Simulation summary

We ran RPBE + harmonic transition-state theory on rescaled rev-vdW-DF2 geometries and vibrations on inward diffusion of N at the ferromagnetic Co(0001) surface (2.1 N atoms/nm², from its most stable site on the surface to that up to 2.15 Å deep) and found that its log₁₀(k/s⁻¹) at 200 °C is -3.3, its log₁₀(k/s⁻¹) at 300 °C is -0.5 and its log₁₀(k/s⁻¹) at 400 °C is 1.5.
When the reaction Si-O + HCl → Si-Cl + H-O of one molecule with one Si-O bond in porous organosilicate glass (SiCOH) with a CH3:Si ratio of 2:3 (Si₂₇C₁₈O₄₅H₅₄ model) (at one 1.63 Å bond picked for a low product, with the attacked Si bonded to 3 O and 1 C, and the leaving O to 2 Si at an angle of 151° to the bond) is calculated with transition-state theory on r2SCAN+rVV10 (remark: not checked against measurements; the glass is a bond-switching model; may be several orders of magnitude too high; rough, as the saddle's unstable mode wasn't resolved; no tunnelling or back reaction), the intrinsic rate constant at 25 °C with the molecule in place at the bond (log10 of the value in s⁻¹) is -10.7 and the log₁₀ of the pseudo-first-order rate constant per bond in s⁻¹, in equilibrium with gas at 1 bar and 25 °C is -12.0.
We ran rev-vdW-DF2 + harmonic transition-state theory on H diffusing outward at the Ru(0001) surface (1.7 H atoms/nm², from its most stable site 2.15 to 4.3 Å deep to that up to 2.15 Å deep, no tunneling) and found that its log₁₀(k/s⁻¹) at 200 °C is 5.4, its log₁₀(k/s⁻¹) at 300 °C is 6.8 and its log₁₀(k/s⁻¹) at 400 °C is 7.7.
When the reaction P-O + H2O → P-OH + H-O of one molecule with one P-O bond in P2O5-SiO2 glass with an atomic ratio Si:P of 8:1 (model composition Si₃₂P₄O₇₄) (at one 1.59 Å bond picked as typical, with the attacked P bonded to 4 O, and the leaving O to 2 P at an angle of 133° to the bond) is calculated with transition-state theory on r2SCAN+rVV10 (remark: not checked against measurements; the glass is a bond-switching model; may be several orders of magnitude too high; the highest of 2 saddles; the H passes by way of another atom; a higher saddle may lie on the way; no tunnelling or back reaction), the intrinsic rate constant at 25 °C with the molecule in place at the bond (log10 of the value in s⁻¹) is -21.5 and the log₁₀ of the pseudo-first-order rate constant per bond in s⁻¹, in equilibrium with gas at 1 bar and 25 °C is -21.6.